DFT results

1. La3Y2Al3O12 [No. 230], (110) surface: DFT-PBEsol γ_surf 1.9 J/m^2
2. KLa4Te5 [R-3m]: r²SCAN+rVV10 calculated band gap 0.0 eV
3. K2ZnSnO4 [I-4]: DFT-HSE06 E_form -1.6 eV/atom
4. NaSrB2S4 [No. 140]: DFT-r2SCAN crystallographic density Dx 2.62 g/cc, E_compound − E_competing phases 415 meV atom⁻¹, cohesive energy Ec 4.18 eV/atom, Fermi-level density of states 0.46 per eV per atom
5. La3Si2O [No. 15], (111) surface: DFT-r2SCAN γ_surf 0.8 J/m^2
6. Y2Ir6B [No. 225]: DFT-r2SCAN crystallographic density Dx 16.15 g/cc, E_compound − E_competing phases -9 meV atom⁻¹, cohesive energy Ec 7.06 eV/atom, Fermi-level density of states 0.40 per eV per atom
7. KCa23Zr3TaO32 [No. 8]: r²SCAN0 calculated band gap 6.5 eV
8. delafossite CuTaN2 [R-3m]: DFT-r2SCAN crystallographic density Dx 9.15 g/cc, cohesive energy Ec 6.06 eV/atom
9. Sc2ZrGe3 [No. 62]: DFT-r2SCAN mean formation energy of a set of vacancies 1.72 eV
10. L12 TiAl3 [Pm-3m], (221) surface: DFT-PBEsol WF 4.3 eV
11. Sc5GeNb18S36 [No. 149]: r²SCAN+rVV10 V/N 19 A^3/atom
12. LuPaO4 [No. 141]: DFT-r2SCAN direction-averaged CLTE at 300 K (full QHA with r2SCAN) 10.2 10⁻⁶/K, proportion of the positive part of the thermal expansion coefficient α at 300 K cancelled by phonons with Grüneisen parameter γ < 0, from the r2SCAN functional 0.00 %
13. Pt3Te2 [No. 166]: r²SCAN+rVV10 E_form -0.2 eV/atom
14. BaPbS2 [No. 14], (010) surface: DFT-r2SCAN E_vac − E_VBM 4.3 eV
15. ReCo3Al4 [No. 166]: r²SCAN, from the Fermi surface mean intraband plasma frequency 4.34 eV
16. Ca3Pd15Bi2 [No. 194]: DFT-r2SCAN E_form -0.4 eV/atom